When Au1 Pt3 Sr2 Zn4 (space group P$\bar{4}$m2, no. 115) is calculated with r²SCAN, the unscreened plasma energy of free electrons is 4.45 eV, the least unscreened plasma energy over polarisations is 3.11 eV, the lowest plasmon is 10.61 eV, the plasmonic quality −ε1/ε2 at 633 nm is 0.64, the sunlight absorbed by an opaque piece is 34 % and the daylight through a 10 nm film is 32 %. When La3 Pt2 Ru1 (space group P4/mmm, no. 123) is calculated with r²SCAN, the unscreened plasma energy of free electrons is 4.13 eV, the least unscreened plasma energy over polarisations is 3.80 eV, the lowest plasmon is 11.30 eV, the sunlight absorbed by an opaque piece is 43 %, the daylight through a 10 nm film is 21 % and the width of hyperbolic range is 0.00 eV. When Hf5NbZn4 (space group P4/mmm) is calculated with r²SCAN, the unscreened plasma energy of free electrons is 3.48 eV, the least unscreened plasma energy over polarisations is 1.74 eV, the lowest plasmon is 16.63 eV, the sunlight absorbed by an opaque piece is 44 %, the daylight through a 10 nm film is 20 % and the width of hyperbolic range is 0.00 eV. When Nb1 S3 Se1 Ta9 (space group P4mm, no. 99) is calculated with r2SCAN+rVV10, the unscreened plasma energy of free electrons is 3.23 eV, the least unscreened plasma energy over polarisations is 1.99 eV, the lowest plasmon is 22.17 eV, the plasmonic quality −ε1/ε2 at 633 nm is 0.03, the sunlight absorbed by an opaque piece is 43 % and the daylight through a 10 nm film is 25 %. When Ga1 Zn1 Zr1 (space group Pnma, no. 62) is calculated with r²SCAN, the unscreened plasma energy of free electrons is 3.52 eV, the least unscreened plasma energy over polarisations is 2.65 eV, the lowest plasmon is 15.81 eV, the sunlight absorbed by an opaque piece is 49 %, the daylight through a 10 nm film is 25 % and the width of hyperbolic range is 0.00 eV. When BaNi3Sn2 (space group P63/mmc) is calculated with r²SCAN, the unscreened plasma energy of free electrons is 4.27 eV, the least unscreened plasma energy over polarisations is 2.60 eV, the lowest plasmon is 11.75 eV, the plasmonic quality −ε1/ε2 at 633 nm is 0.07, the sunlight absorbed by an opaque piece is 46 % and the daylight through a 10 nm film is 42 %. We ran r²SCAN on Ga3 Pd1 Pt2 Sc3 (space group P$\bar{6}$2m, no. 189) and found that its unscreened plasma energy of free electrons is 4.06 eV, its least unscreened plasma energy over polarisations is 3.16 eV, its lowest plasmon is 12.53 eV, its sunlight absorbed by an opaque piece is 45 %, its daylight through a 10 nm film is 19 % and its width of hyperbolic range is 0.00 eV. When Mg4ZnGa (space group R-3m) is calculated with r²SCAN, the unscreened plasma energy of free electrons is 6.26 eV, the least unscreened plasma energy over polarisations is 5.94 eV, the lowest plasmon is 1.96 eV, the width of clear window above plasmon is 0.00 eV, the plasmonic quality −ε1/ε2 at 633 nm is 0.05 and the sunlight absorbed by an opaque piece is 27 %. We ran r²SCAN on Al5 Ir1 Pa1 (space group P4/mmm, no. 123) and found that its unscreened plasma energy of free electrons is 3.95 eV, its least unscreened plasma energy over polarisations is 2.06 eV, its lowest plasmon is 16.55 eV, its plasmonic quality −ε1/ε2 at 633 nm is 0.06, its sunlight absorbed by an opaque piece is 45 % and its daylight through a 10 nm film is 25 %. When Al2 Pd1 Rh2 Zn1 Zr3 (space group Amm2, no. 38) is calculated with r²SCAN, the unscreened plasma energy of free electrons is 3.26 eV, the least unscreened plasma energy over polarisations is 2.16 eV, the lowest plasmon is 15.56 eV, the sunlight absorbed by an opaque piece is 42 %, the daylight through a 10 nm film is 17 % and the width of hyperbolic range is 0.00 eV. When Mg3In11 (space group Immm) is calculated with r²SCAN, the unscreened plasma energy of free electrons is 6.16 eV, the least unscreened plasma energy over polarisations is 4.94 eV, the lowest plasmon is 11.03 eV, the plasmonic quality −ε1/ε2 at 633 nm is 1.6, the sunlight absorbed by an opaque piece is 14 % and the daylight through a 10 nm film is 14 %. When Ga2 La1 Pt2 (space group P4/nmm, no. 129) is calculated with r²SCAN, the unscreened plasma energy of free electrons is 4.52 eV, the least unscreened plasma energy over polarisations is 2.64 eV, the lowest plasmon is 13.37 eV, the plasmonic quality −ε1/ε2 at 633 nm is 0.46, the sunlight absorbed by an opaque piece is 38 % and the daylight through a 10 nm film is 36 %. We ran r2SCAN+rVV10 on BaCuAgSb2 (space group P4/nmm) and found that its unscreened plasma energy of free electrons is 4.20 eV, its least unscreened plasma energy over polarisations is 2.47 eV, its lowest plasmon is 11.98 eV, its sunlight absorbed by an opaque piece is 51 %, its daylight through a 10 nm film is 36 % and its width of hyperbolic range is 0.12 eV. When Ba2 In2 Mg1 Sb4 (space group C2/m, no. 12) is calculated with r2SCAN+rVV10, the unscreened plasma energy of free electrons is 3.74 eV, the least unscreened plasma energy over polarisations is 0.94 eV, the lowest plasmon is 11.86 eV, the sunlight absorbed by an opaque piece is 55 %, the daylight through a 10 nm film is 27 % and the width of hyperbolic range is 0.76 eV. We ran r²SCAN on Ga1 Ni1 V2 (space group Immm, no. 71) and found that its unscreened plasma energy of free electrons is 3.80 eV, its least unscreened plasma energy over polarisations is 2.53 eV, its lowest plasmon is 17.23 eV, its sunlight absorbed by an opaque piece is 42 %, its daylight through a 10 nm film is 21 % and its width of hyperbolic range is 0.00 eV. We ran r²SCAN on Ni2 Zn1 Zr1 (space group Fm$\bar{3}$m, no. 225) and found that its unscreened plasma energy of free electrons is 4.88 eV, its lowest plasmon is 14.97 eV, its sunlight absorbed by an opaque piece is 42 %, its daylight through a 10 nm film is 27 % and its mean interband ε2 from 800 to 2500 nm is 32. When VFe4Rh (space group F-43m) is calculated with r²SCAN, the unscreened plasma energy of free electrons is 3.29 eV, the lowest plasmon is 9.49 eV, the plasmonic quality −ε1/ε2 at 633 nm is 0.05, the sunlight absorbed by an opaque piece is 38 %, the daylight through a 10 nm film is 17 % and the mean interband ε2 from 800 to 2500 nm is 51. When Ba2NiPt6Si (space group R-3m) is calculated with r²SCAN, the unscreened plasma energy of free electrons is 2.61 eV, the least unscreened plasma energy over polarisations is 1.13 eV, the lowest plasmon is 21.43 eV, the plasmonic quality −ε1/ε2 at 633 nm is 0.05, the sunlight absorbed by an opaque piece is 45 % and the daylight through a 10 nm film is 24 %. We ran r2SCAN+U on cubic quadruple perovskite PbMn$_7$O$_{12}$ and found that its unscreened plasma energy of free electrons is 2.75 eV, its sunlight absorbed by an opaque piece is 71 %, its daylight through a 10 nm film is 69 % and its mean interband ε2 from 800 to 2500 nm is 6.6. When Ga3 Mn1 Rh2 (space group P4/mmm, no. 123) is calculated with r²SCAN, the unscreened plasma energy of free electrons is 3.77 eV, the least unscreened plasma energy over polarisations is 3.68 eV, the lowest plasmon is 18.95 eV, the plasmonic quality −ε1/ε2 at 633 nm is 0.08, the sunlight absorbed by an opaque piece is 43 % and the daylight through a 10 nm film is 29 %. We ran r²SCAN on Ag1 Au4 Sc5 (space group P4/mmm, no. 123) and found that its unscreened plasma energy of free electrons is 5.32 eV, its least unscreened plasma energy over polarisations is 4.70 eV, its lowest plasmon is 11.87 eV, its plasmonic quality −ε1/ε2 at 633 nm is 0.53, its sunlight absorbed by an opaque piece is 41 % and its daylight through a 10 nm film is 60 %. We ran r²SCAN on Cu2 Ge1 Si1 Y2 (space group P$\bar{6}$m2, no. 187) and found that its unscreened plasma energy of free electrons is 2.69 eV, its least unscreened plasma energy over polarisations is 1.79 eV, its lowest plasmon is 14.82 eV, its plasmonic quality −ε1/ε2 at 633 nm is 0.52, its sunlight absorbed by an opaque piece is 46 % and its daylight through a 10 nm film is 41 %. We ran r²SCAN on As2 Se1 Y3 (space group P$\bar{3}$m1, no. 164) and found that its unscreened plasma energy of free electrons is 3.90 eV, its least unscreened plasma energy over polarisations is 3.18 eV, its lowest plasmon is 1.39 eV, its width of clear window above plasmon is 0.44 eV, its sunlight absorbed by an opaque piece is 60 % and its daylight through a 10 nm film is 61 %. We ran r²SCAN on Ag1 Al1 Ca1 La1 (space group F$\bar{4}$3m, no. 216) and found that its unscreened plasma energy of free electrons is 3.96 eV, its lowest plasmon is 11.27 eV, its plasmonic quality −ε1/ε2 at 633 nm is 0.03, its sunlight absorbed by an opaque piece is 44 %, its daylight through a 10 nm film is 24 % and its mean interband ε2 from 800 to 2500 nm is 23. When VRhAu (space group Cmcm) is calculated with r²SCAN, the unscreened plasma energy of free electrons is 4.55 eV, the least unscreened plasma energy over polarisations is 3.06 eV, the lowest plasmon is 10.42 eV, the sunlight absorbed by an opaque piece is 38 %, the daylight through a 10 nm film is 12 % and the width of hyperbolic range is 0.00 eV. We ran r2SCAN+rVV10 on Hf3 Te4 (space group C2/m, no. 12) and found that its unscreened plasma energy of free electrons is 2.31 eV, its least unscreened plasma energy over polarisations is 1.59 eV, its lowest plasmon is 18.44 eV, its sunlight absorbed by an opaque piece is 58 %, its daylight through a 10 nm film is 48 % and its width of hyperbolic range is 0.00 eV. When SrLa4Y3Te8 (space group R-3m) is calculated with r2SCAN+rVV10, the unscreened plasma energy of free electrons is 4.13 eV, the least unscreened plasma energy over polarisations is 4.07 eV, the lowest plasmon is 14.93 eV, the plasmonic quality −ε1/ε2 at 633 nm is 0.17, the sunlight absorbed by an opaque piece is 52 % and the daylight through a 10 nm film is 79 %. When Ti2VPtC (space group P4/mmm) is calculated with r²SCAN, the unscreened plasma energy of free electrons is 3.47 eV, the least unscreened plasma energy over polarisations is 2.80 eV, the lowest plasmon is 11.06 eV, the sunlight absorbed by an opaque piece is 47 %, the daylight through a 10 nm film is 21 % and the width of hyperbolic range is 0.00 eV. When ScZnGe (space group P63/mmc) is calculated with r²SCAN, the unscreened plasma energy of free electrons is 2.48 eV, the least unscreened plasma energy over polarisations is 1.85 eV, the lowest plasmon is 15.32 eV, the sunlight absorbed by an opaque piece is 46 %, the daylight through a 10 nm film is 21 % and the width of hyperbolic range is 0.04 eV. When Ga3 In3 Mg1 (space group R$\bar{3}$, no. 148) is calculated with r²SCAN, the unscreened plasma energy of free electrons is 7.47 eV, the least unscreened plasma energy over polarisations is 6.70 eV, the lowest plasmon is 12.16 eV, the plasmonic quality −ε1/ε2 at 633 nm is 2.4, the sunlight absorbed by an opaque piece is 10 % and the daylight through a 10 nm film is 11 %. When Zr3Cu4Ge2 (space group P-62m) is calculated with r²SCAN, the unscreened plasma energy of free electrons is 2.08 eV, the least unscreened plasma energy over polarisations is 2.01 eV, the lowest plasmon is 16.61 eV, the sunlight absorbed by an opaque piece is 48 %, the daylight through a 10 nm film is 20 % and the width of hyperbolic range is 0.00 eV. We ran r²SCAN on ZrRh5P (space group P4/mmm) and found that its unscreened plasma energy of free electrons is 4.84 eV, its least unscreened plasma energy over polarisations is 4.72 eV, its lowest plasmon is 21.96 eV, its sunlight absorbed by an opaque piece is 41 %, its daylight through a 10 nm film is 19 % and its width of hyperbolic range is 0.00 eV.